When ordered Ge0.5Si0.5O2 (No. 5) (external pressure of 4 GPa) is calculated with PET-OMat-S (machine-learned potential), the mean atomic volume is 14.1 Å³/atom.
When a sheet of GaSbSe3 is calculated with HSE06 (remark: doubtful: this k-mesh is coarse for a metal), the WF is 5.48 eV.
When Na2IrO3 (C2/m) is calculated with MACE-MPA-0 (machine-learned potential), the mean atomic volume is 11.8 Å³/atom.
When Cd3SeTe2 (Imm2) (+0.75% biaxial strain in the (010) plane) is calculated with r²SCAN, the average electron effective mass is 0.09 m0.
When TaRu2Al (P4/mmm) is calculated with GGA-PBE, the ΘD (elastic) is 436.7 K.
We ran SevenNet-l3i5 (machine-learned potential) on Ni2Ge (No. 194) and found that its mean atomic volume is 11.8 Å³/atom.
When Ag7Mg (No. 187) (in the Li7Mg lattice) is calculated with RPBE, the DOS within ~0.2 eV of EF is 0.345 states/eV per atom.
We ran PET-MAD-S 1.6 (machine-learned potential) on Co2InSb (No. 4) (under uniaxial strain of -0.75% in the [001] direction) and found that its mean atomic volume is 15.3 Å³/atom.